Computed values

Formula; Symmetry; System; Theory; Remark; net spin magnetic moment per cell [μB]; Largest atomic spin magnetic moment [μB]
alpha-MoO3; Pnma; Ge substituting for O (site 1 of 3), 4.17% Ge; LDA; doubtful; 0.000; 0.000